Relaxed structures from a DFT study of these cases:
- a layer of atomic O on the Sc-terminated ScSi(010) surface; axes c < a < b, 5.2 O atoms/nm²
- subsurface interstitial O under the Sc-terminated ScSi(010) surface; axes c < a < b
- inward diffusion of O at the Sc-terminated ScSi(010) surface; axes c < a < b
- outward diffusion of O at the Sc-terminated ScSi(010) surface; axes c < a < b
- the transition state for diffusion of O into the Sc-terminated ScSi(010) surface; axes c < a < b

They can include metastable forms, forms that only their symmetry keeps from distorting, and reference structures, such as a clean host or a free molecule. Many lattices were held, and may come from another functional. Learned potentials proposed many of the starting structures, and made any amorphous part.

A slab (3 O, 24 Sc and 24 Si atoms), relaxed in rev-vdW-DF2 with the first 16 atoms held:
51
Lattice="7.9506 0 0 -3.9753 7.3165 0 0 0 26.1" pbc="T T F"
Sc 1.988 2.744 5.5
Sc 5.963 2.744 5.5
Sc -1.988 6.402 5.5
Sc 1.988 6.402 5.5
Si 0 0.915 6.062
Si 3.975 0.915 6.062
Si 0 4.573 6.062
Si 3.975 4.573 6.062
Si 0 2.744 7.682
Si 3.975 2.744 7.682
Si 0 6.402 7.682
Si 3.975 6.402 7.682
Sc 1.988 0.915 8.244
Sc 5.963 0.915 8.244
Sc -1.988 4.573 8.244
Sc 1.988 4.573 8.244
Sc -0.002 2.74 10.437
Sc 3.974 2.741 10.438
Sc -0.002 6.399 10.423
Sc 3.974 6.403 10.426
Si 1.987 0.92 10.999
Si 5.96 0.921 10.999
Si -1.988 4.563 10.999
Si 1.984 4.563 10.999
Si -1.99 6.399 12.589
Si 1.986 6.399 12.589
Si 1.984 2.741 12.651
Si 5.962 2.741 12.651
Sc 3.973 4.558 13.14
Sc -0.002 0.928 13.166
Sc 3.973 0.922 13.164
Sc -0.002 4.559 13.159
Sc -1.982 6.409 15.326
Sc 1.975 6.409 15.326
Sc 2.002 2.721 15.524
Sc 5.941 2.722 15.524
Si 3.971 4.572 15.815
Si 3.972 0.854 15.865
Si -0.004 0.963 15.875
Si -0.004 4.563 15.874
Si 3.972 6.425 17.336
Si -0.003 6.306 17.493
Si 3.971 2.66 17.621
Si -0.004 2.845 17.787
Sc -2.135 4.603 18.097
Sc 2.127 4.603 18.097
Sc 1.945 0.884 18.218
Sc 5.997 0.884 18.218
O 3.971 1.369 18.822
O 3.972 3.946 18.848
O -0.004 1.465 18.933

A slab (3 O, 24 Sc and 24 Si atoms), relaxed in rev-vdW-DF2 with the first 16 atoms held:
51
Lattice="7.9506 0 0 -3.9753 7.3165 0 0 0 26.1" pbc="T T F"
Sc 1.988 2.744 5.5
Sc 5.963 2.744 5.5
Sc -1.988 6.402 5.5
Sc 1.988 6.402 5.5
Si 0 0.915 6.062
Si 3.975 0.915 6.062
Si 0 4.573 6.062
Si 3.975 4.573 6.062
Si 0 2.744 7.682
Si 3.975 2.744 7.682
Si 0 6.402 7.682
Si 3.975 6.402 7.682
Sc 1.988 0.915 8.244
Sc 5.963 0.915 8.244
Sc -1.988 4.573 8.244
Sc 1.988 4.573 8.244
Sc -0.003 2.745 10.437
Sc 3.976 2.739 10.437
Sc -0.001 6.4 10.428
Sc 3.974 6.4 10.424
Si 1.989 0.918 10.997
Si 5.958 0.92 11.002
Si -1.986 4.563 11.002
Si 1.983 4.566 10.996
Si 1.986 2.742 12.612
Si 5.962 2.741 12.64
Si -1.986 6.399 12.585
Si 1.983 6.4 12.586
Sc 0.001 0.92 13.168
Sc 3.972 0.904 13.219
Sc 0 4.579 13.219
Sc 3.971 4.563 13.169
Sc -2.042 6.371 15.304
Sc 2.039 6.429 15.305
Sc 1.986 2.742 15.36
Sc 5.962 2.742 15.436
Si 0.012 0.937 15.868
Si 3.961 4.546 15.87
Si 3.945 0.833 16.052
Si 0.028 4.651 16.053
Si 3.974 6.4 17.398
Si 3.869 2.728 17.513
Si 0.104 2.754 17.512
Si 0 6.401 17.736
Sc 1.899 0.811 18.123
Sc 2.074 4.673 18.124
Sc 6.028 1.177 18.506
Sc -2.056 4.308 18.504
O -1.279 6.329 18.846
O 1.278 6.472 18.848
O 5.961 2.743 19.651

A slab (3 O, 24 Sc and 24 Si atoms), relaxed in rev-vdW-DF2 with the first 16 atoms held:
51
Lattice="7.9506 0 0 -3.9753 7.3165 0 0 0 26.1" pbc="T T F"
Sc 1.988 2.744 5.5
Sc 5.963 2.744 5.5
Sc -1.988 6.402 5.5
Sc 1.988 6.402 5.5
Si 0 0.915 6.062
Si 3.975 0.915 6.062
Si 0 4.573 6.062
Si 3.975 4.573 6.062
Si 0 2.744 7.682
Si 3.975 2.744 7.682
Si 0 6.402 7.682
Si 3.975 6.402 7.682
Sc 1.988 0.915 8.244
Sc 5.963 0.915 8.244
Sc -1.988 4.573 8.244
Sc 1.988 4.573 8.244
Sc -0.004 2.743 10.433
Sc 3.974 2.742 10.429
Sc -0.003 6.401 10.434
Sc 3.973 6.403 10.429
Si 1.988 0.915 10.996
Si 5.957 0.914 10.997
Si -1.986 4.57 10.996
Si 1.979 4.571 10.999
Si 1.984 2.743 12.608
Si 5.96 2.743 12.608
Si -1.99 6.401 12.596
Si 1.983 6.401 12.603
Sc -0.003 0.927 13.184
Sc 3.971 0.906 13.215
Sc -0.001 4.573 13.24
Sc 3.97 4.565 13.154
Sc 2.029 2.743 15.335
Sc 5.918 2.744 15.338
Sc -2.04 6.39 15.303
Sc 2.028 6.414 15.327
Si -0.01 1.048 15.944
Si 3.967 4.548 15.854
Si 3.963 0.817 16.026
Si 0 4.567 16.174
Si 3.995 6.427 17.356
Si 3.907 2.714 17.515
Si 0.059 6.399 17.75
Si 0.211 2.775 17.896
Sc 1.966 0.789 18.089
Sc 6.048 0.966 18.159
Sc -2.089 4.548 18.187
Sc 2.162 4.718 18.156
O -1.193 2.816 18.928
O -1.234 6.33 18.877
O 1.303 6.472 18.932

A slab (3 O, 24 Sc and 24 Si atoms), relaxed in rev-vdW-DF2 with the first 16 atoms held:
51
Lattice="7.9506 0 0 -3.9753 7.3165 0 0 0 26.1" pbc="T T F"
Sc 1.988 2.744 5.5
Sc 5.963 2.744 5.5
Sc -1.988 6.402 5.5
Sc 1.988 6.402 5.5
Si 0 0.915 6.062
Si 3.975 0.915 6.062
Si 0 4.573 6.062
Si 3.975 4.573 6.062
Si 0 2.744 7.682
Si 3.975 2.744 7.682
Si 0 6.402 7.682
Si 3.975 6.402 7.682
Sc 1.988 0.915 8.244
Sc 5.963 0.915 8.244
Sc -1.988 4.573 8.244
Sc 1.988 4.573 8.244
Sc -0.002 2.743 10.435
Sc 3.973 2.742 10.435
Sc -0.001 6.395 10.428
Sc 3.972 6.406 10.428
Si 1.985 0.92 10.995
Si 5.96 0.917 11.004
Si -1.99 4.565 10.995
Si 1.985 4.568 11.004
Si 1.986 2.742 12.637
Si 5.959 2.743 12.638
Si -1.991 6.4 12.58
Si 1.985 6.401 12.613
Sc -0.004 0.933 13.167
Sc 3.972 0.911 13.159
Sc -0.003 4.552 13.167
Sc 3.972 4.574 13.159
Sc -1.994 6.402 15.301
Sc 1.982 6.403 15.393
Sc 5.9 2.729 15.484
Sc 2.038 2.76 15.484
Si 3.956 0.879 15.845
Si 3.982 4.61 15.845
Si 0.009 0.995 15.898
Si -0.022 4.494 15.899
Si -0.062 6.295 17.365
Si 4.023 6.512 17.365
Si 3.968 2.744 17.622
Si -0.006 2.745 17.682
Sc 2.094 0.875 18.104
Sc -2.108 4.614 18.105
Sc 5.768 0.603 18.555
Sc 2.168 4.889 18.556
O 3.902 1.479 18.873
O 4.034 4.01 18.873
O 1.978 6.404 19.713

A slab (3 O, 24 Sc and 24 Si atoms), relaxed in rev-vdW-DF2 with the first 16 atoms held:
51
Lattice="7.9506 0 0 -3.9753 7.3165 0 0 0 26.1" pbc="T T F"
Sc 1.988 2.744 5.5
Sc 5.963 2.744 5.5
Sc -1.988 6.402 5.5
Sc 1.988 6.402 5.5
Si 0 0.915 6.062
Si 3.975 0.915 6.062
Si 0 4.573 6.062
Si 3.975 4.573 6.062
Si 0 2.744 7.682
Si 3.975 2.744 7.682
Si 0 6.402 7.682
Si 3.975 6.402 7.682
Sc 1.988 0.915 8.244
Sc 5.963 0.915 8.244
Sc -1.988 4.573 8.244
Sc 1.988 4.573 8.244
Sc -0.002 2.746 10.439
Sc 3.972 2.74 10.429
Sc -0.001 6.393 10.43
Sc 3.972 6.408 10.423
Si 1.986 0.921 10.992
Si 5.958 0.917 10.988
Si -1.993 4.567 10.997
Si 1.986 4.566 11.005
Si 1.993 2.735 12.634
Si 5.955 2.749 12.622
Si -1.992 6.394 12.591
Si 1.988 6.407 12.585
Sc 3.953 4.58 13.145
Sc -0.006 0.947 13.18
Sc 3.967 0.896 13.169
Sc 0.018 4.552 13.21
Sc -2.049 6.42 15.312
Sc 2.049 6.49 15.319
Sc 5.837 2.682 15.406
Sc 2.112 2.652 15.464
Si 3.828 4.616 15.841
Si 3.982 0.785 15.883
O -1.329 4.533 15.884
Si 0.015 1.02 15.958
Si 0.395 4.524 16.021
Si 4.053 6.502 17.453
Si 4.061 2.725 17.606
Si 0.217 6.309 17.607
Si 0.209 2.667 17.834
Sc -1.994 4.576 17.938
Sc 2.213 0.816 18.139
Sc 5.964 0.914 18.144
Sc 2.232 4.601 18.188
O 4.129 4.011 18.833
O 4.068 1.471 18.868

A slab (3 O, 24 Sc and 24 Si atoms), relaxed in rev-vdW-DF2 with the first 16 atoms held:
51
Lattice="7.9506 0 0 -3.9753 7.3165 0 0 0 26.1" pbc="T T F"
Sc 1.988 2.744 5.5
Sc 5.963 2.744 5.5
Sc -1.988 6.402 5.5
Sc 1.988 6.402 5.5
Si 0 0.915 6.062
Si 3.975 0.915 6.062
Si 0 4.573 6.062
Si 3.975 4.573 6.062
Si 0 2.744 7.682
Si 3.975 2.744 7.682
Si 0 6.402 7.682
Si 3.975 6.402 7.682
Sc 1.988 0.915 8.244
Sc 5.963 0.915 8.244
Sc -1.988 4.573 8.244
Sc 1.988 4.573 8.244
Sc -0.002 2.742 10.404
Sc 3.974 2.742 10.447
Sc -0.001 6.418 10.447
Sc 3.974 6.384 10.447
Si 1.972 0.896 10.99
Si 5.976 0.896 10.991
Si -1.974 4.588 10.991
Si 1.971 4.588 10.99
Si 1.895 2.742 12.532
Si 6.052 2.742 12.532
Si -1.99 6.4 12.63
Si 1.986 6.4 12.63
Sc -0.002 0.928 13.216
Sc -0.002 4.556 13.216
Sc 3.973 1.041 13.256
Sc 3.973 4.444 13.255
O 3.972 2.742 14.626
Sc 2.036 2.742 15.428
Sc 5.906 2.741 15.428
Sc -1.992 6.4 15.369
Sc 1.984 6.4 15.369
Si 3.971 0.75 16.025
Si -0.004 0.958 15.976
Si -0.005 4.525 15.975
Si 3.971 4.733 16.025
Si -0.004 6.229 17.599
Si 3.971 6.57 17.6
Si -0.004 2.742 17.73
Si 3.971 2.742 17.715
Sc 2.11 0.896 18.121
Sc 5.832 0.895 18.121
Sc -2.119 4.588 18.121
Sc 2.111 4.587 18.121
O 3.971 1.463 18.937
O 3.971 4.02 18.937

A slab (3 O, 24 Sc and 24 Si atoms), relaxed in rev-vdW-DF2 with the first 16 atoms held:
51
Lattice="7.9506 0 0 -3.9753 7.3165 0 0 0 26.1" pbc="T T F"
Sc 1.988 2.744 5.5
Sc 5.963 2.744 5.5
Sc -1.988 6.402 5.5
Sc 1.988 6.402 5.5
Si 0 0.915 6.062
Si 3.975 0.915 6.062
Si 0 4.573 6.062
Si 3.975 4.573 6.062
Si 0 2.744 7.682
Si 3.975 2.744 7.682
Si 0 6.402 7.682
Si 3.975 6.402 7.682
Sc 1.988 0.915 8.244
Sc 5.963 0.915 8.244
Sc -1.988 4.573 8.244
Sc 1.988 4.573 8.244
Sc 3.973 2.72 10.45
Sc -0.002 6.395 10.441
Sc 3.973 6.402 10.393
Sc -0.002 2.758 10.453
Si 1.972 0.938 10.991
Si 5.975 0.939 10.991
Si -2.005 4.542 10.994
Si 2.001 4.542 10.995
Si -2.09 6.401 12.5
Si 2.085 6.401 12.5
Si 1.993 2.739 12.672
Si 5.953 2.739 12.672
Sc 3.973 0.777 13.239
Sc -0.002 0.921 13.21
Sc 3.973 4.582 13.202
Sc -0.002 4.672 13.252
O -0.003 6.357 14.522
Sc -1.963 6.413 15.304
Sc 1.956 6.413 15.304
Sc 2.044 2.755 15.515
Sc 5.899 2.755 15.515
Si 3.972 4.62 15.91
Si -0.005 0.982 15.966
Si 3.972 0.992 16.027
Si -0.004 4.411 16.163
Si 3.971 6.544 17.508
Si -0.004 6.28 17.599
Si 3.971 2.786 17.707
Si -0.005 2.695 17.829
Sc -2.125 4.641 18.141
Sc 2.117 4.641 18.141
Sc 2.142 0.873 18.152
Sc 5.8 0.873 18.152
O 3.971 4.071 18.937
O 3.971 1.522 18.971

A slab (3 O, 24 Sc and 24 Si atoms), relaxed in rev-vdW-DF2 with the first 16 atoms held:
51
Lattice="7.9506 0 0 -3.9753 7.3165 0 0 0 26.1" pbc="T T F"
Sc 1.988 2.744 5.5
Sc 5.963 2.744 5.5
Sc -1.988 6.402 5.5
Sc 1.988 6.402 5.5
Si 0 0.915 6.062
Si 3.975 0.915 6.062
Si 0 4.573 6.062
Si 3.975 4.573 6.062
Si 0 2.744 7.682
Si 3.975 2.744 7.682
Si 0 6.402 7.682
Si 3.975 6.402 7.682
Sc 1.988 0.915 8.244
Sc 5.963 0.915 8.244
Sc -1.988 4.573 8.244
Sc 1.988 4.573 8.244
Sc 0.026 2.743 10.387
Sc 3.918 2.743 10.381
Sc 0.001 6.402 10.443
Sc 3.976 6.401 10.443
Si 1.978 0.902 11
Si 5.976 0.934 11.018
Si -1.975 4.552 11.017
Si 1.977 4.583 11
Si 2.037 2.743 12.602
Si 5.771 2.744 12.588
Si -1.987 6.367 12.642
Si 1.989 6.435 12.643
Sc 0.023 0.933 13.22
Sc 3.925 0.871 13.198
Sc 0.024 4.553 13.22
Sc 3.924 4.615 13.198
O -0.868 2.743 13.756
Sc -1.952 6.41 15.399
Sc 2.023 6.393 15.399
Sc 2.116 2.743 15.548
Sc 5.914 2.743 15.517
Si 4.013 0.862 15.898
Si 4.013 4.624 15.898
Si 0.051 0.947 16.044
Si 0.051 4.539 16.045
Si 0.048 6.294 17.564
Si 4.022 6.509 17.563
Si 4.016 2.743 17.673
Si 0.046 2.743 17.759
Sc 5.884 0.879 18.15
Sc -2.066 4.608 18.149
Sc 2.153 0.876 18.162
Sc 2.154 4.611 18.163
O 4.017 1.465 18.917
O 4.018 4.021 18.917

A slab (3 O, 24 Sc and 24 Si atoms), relaxed in rev-vdW-DF2 with the first 16 atoms held:
51
Lattice="7.9506 0 0 -3.9753 7.3165 0 0 0 26.1" pbc="T T F"
Sc 1.988 2.744 5.5
Sc 5.963 2.744 5.5
Sc -1.988 6.402 5.5
Sc 1.988 6.402 5.5
Si 0 0.915 6.062
Si 3.975 0.915 6.062
Si 0 4.573 6.062
Si 3.975 4.573 6.062
Si 0 2.744 7.682
Si 3.975 2.744 7.682
Si 0 6.402 7.682
Si 3.975 6.402 7.682
Sc 1.988 0.915 8.244
Sc 5.963 0.915 8.244
Sc -1.988 4.573 8.244
Sc 1.988 4.573 8.244
Sc -0.001 2.743 10.436
Sc 3.975 2.743 10.428
Sc -0.001 6.396 10.428
Sc 3.974 6.407 10.428
Si 1.988 0.919 10.993
Si 5.96 0.921 11.002
Si -1.991 4.565 11.002
Si 1.988 4.567 10.993
Si 1.99 2.743 12.625
Si 5.956 2.743 12.648
Si -1.987 6.404 12.592
Si 1.988 6.399 12.592
Sc -0.003 0.935 13.173
Sc 3.979 0.908 13.159
Sc -0.004 4.552 13.173
Sc 3.979 4.578 13.159
Sc -1.98 6.435 15.328
Sc 1.996 6.37 15.328
Sc 2.033 2.744 15.438
Sc 5.834 2.744 15.509
Si 4.02 0.834 15.847
Si 4.02 4.655 15.847
Si -0.024 1.001 15.926
Si -0.025 4.487 15.926
Si 0.011 6.282 17.443
Si 3.986 6.523 17.443
O 2.5 2.745 17.572
Si -0.212 2.745 17.686
Si 4.166 2.745 17.917
Sc 2.115 0.821 18.111
Sc 5.869 0.771 18.109
Sc -2.082 4.718 18.11
Sc 2.114 4.669 18.112
O 4.09 1.41 18.986
O 4.09 4.08 18.987

A slab (3 O, 24 Sc and 24 Si atoms), relaxed in rev-vdW-DF2 with the first 16 atoms held:
51
Lattice="7.9506 0 0 -3.9753 7.3165 0 0 0 26.1" pbc="T T F"
Sc 1.988 2.744 5.5
Sc 5.963 2.744 5.5
Sc -1.988 6.402 5.5
Sc 1.988 6.402 5.5
Si 0 0.915 6.062
Si 3.975 0.915 6.062
Si 0 4.573 6.062
Si 3.975 4.573 6.062
Si 0 2.744 7.682
Si 3.975 2.744 7.682
Si 0 6.402 7.682
Si 3.975 6.402 7.682
Sc 1.988 0.915 8.244
Sc 5.963 0.915 8.244
Sc -1.988 4.573 8.244
Sc 1.988 4.573 8.244
Sc -0.001 2.743 10.43
Sc 3.974 2.743 10.427
Sc -0.002 6.395 10.432
Sc 3.973 6.408 10.432
Si 1.985 0.914 10.999
Si 5.963 0.913 10.999
Si -1.988 4.573 10.998
Si 1.984 4.572 10.999
Si 1.986 2.743 12.618
Si 5.959 2.744 12.609
Si -1.99 6.401 12.614
Si 1.985 6.401 12.614
Sc 3.974 0.899 13.148
Sc 3.974 4.587 13.148
Sc -0.003 0.932 13.194
Sc -0.003 4.554 13.194
Sc 2.071 2.742 15.393
Sc 5.848 2.742 15.374
Sc -1.998 6.413 15.379
Sc 1.977 6.388 15.379
Si 3.966 0.84 15.821
Si 3.966 4.644 15.822
Si -0.005 1.037 15.997
Si -0.005 4.447 15.997
Si 4.002 2.742 17.497
Si -0.011 6.272 17.485
Si 3.964 6.528 17.484
Si -0.179 2.742 17.832
Sc 5.819 0.856 18.087
Sc -2.132 4.628 18.087
Sc 2.07 1.006 18.167
Sc 2.07 4.479 18.168
O 3.991 1.479 18.774
O 3.991 4.004 18.775
O 1.181 2.742 18.929

A slab (3 O, 24 Sc and 24 Si atoms), relaxed in rev-vdW-DF2 with the first 16 atoms held:
51
Lattice="7.9506 0 0 -3.9753 7.3165 0 0 0 26.1" pbc="T T F"
Sc 1.988 2.744 5.5
Sc 5.963 2.744 5.5
Sc -1.988 6.402 5.5
Sc 1.988 6.402 5.5
Si 0 0.915 6.062
Si 3.975 0.915 6.062
Si 0 4.573 6.062
Si 3.975 4.573 6.062
Si 0 2.744 7.682
Si 3.975 2.744 7.682
Si 0 6.402 7.682
Si 3.975 6.402 7.682
Sc 1.988 0.915 8.244
Sc 5.963 0.915 8.244
Sc -1.988 4.573 8.244
Sc 1.988 4.573 8.244
Sc -0.013 2.727 10.444
Sc 3.984 2.728 10.442
Sc 0.006 6.413 10.434
Sc 3.968 6.422 10.433
Si 1.987 0.921 11.015
Si 5.959 0.915 10.979
Si 1.988 4.524 10.97
Si -1.989 4.612 10.963
Si 5.956 2.843 12.522
Si 1.983 6.301 12.494
Si -1.993 6.404 12.616
Si 1.987 2.74 12.656
Sc -0.005 4.548 13.199
Sc 3.968 4.581 13.189
Sc -0.041 0.939 13.28
Sc 4.005 0.909 13.273
O 5.954 0.941 14.112
Sc 1.984 6.515 15.331
Sc -2.001 6.376 15.368
Sc 5.917 2.614 15.453
Sc 2.031 2.734 15.506
Si 3.961 4.597 15.892
Si 3.849 0.839 16.023
Si -0.009 4.501 15.96
Si 0.104 0.961 16.116
Si -0.025 6.243 17.557
Si 3.989 6.478 17.579
Si 3.954 2.714 17.692
Si 0.02 2.745 17.787
Sc 5.838 0.852 18.145
Sc -2.117 4.553 18.119
Sc 2.109 4.611 18.121
Sc 2.107 0.839 18.222
O 3.959 3.999 18.91
O 3.992 1.457 18.953

A slab (3 O, 24 Sc and 24 Si atoms), relaxed in rev-vdW-DF2 with the first 16 atoms held:
51
Lattice="7.9506 0 0 -3.9753 7.3165 0 0 0 26.1" pbc="T T F"
Sc 1.988 2.744 5.5
Sc 5.963 2.744 5.5
Sc -1.988 6.402 5.5
Sc 1.988 6.402 5.5
Si 0 0.915 6.062
Si 3.975 0.915 6.062
Si 0 4.573 6.062
Si 3.975 4.573 6.062
Si 0 2.744 7.682
Si 3.975 2.744 7.682
Si 0 6.402 7.682
Si 3.975 6.402 7.682
Sc 1.988 0.915 8.244
Sc 5.963 0.915 8.244
Sc -1.988 4.573 8.244
Sc 1.988 4.573 8.244
Sc -0.01 2.724 10.436
Sc 3.981 2.727 10.437
Sc 0.006 6.415 10.441
Sc 3.964 6.414 10.44
Si 1.987 0.911 11.016
Si 5.956 0.913 10.982
Si 1.986 4.525 10.967
Si -1.987 4.619 10.973
Si 5.96 2.841 12.502
Si 1.981 6.298 12.505
Si 1.985 2.735 12.633
Si -1.987 6.408 12.645
Sc 0.001 4.564 13.214
Sc 3.979 4.577 13.209
Sc -0.049 0.914 13.267
Sc 4.001 0.918 13.312
O 5.908 0.883 14.137
Sc 6.003 2.598 15.358
Sc 2.007 2.711 15.399
Sc -1.923 6.386 15.424
Sc 1.965 6.501 15.375
Si 0.016 4.547 15.962
Si 4.021 4.456 15.955
Si 0.145 0.887 16.052
Si 3.906 1.041 16.458
Si 4.022 6.348 17.491
Si 0.081 2.728 17.59
Si -0.054 6.258 17.729
Sc 2.118 4.537 18.047
Sc 6.082 0.846 18.144
Sc 1.88 0.747 18.269
Sc -2.285 4.208 18.255
O 3.669 3.973 19.265
Si 3.758 2.303 19.391
O 5.432 2.258 19.462
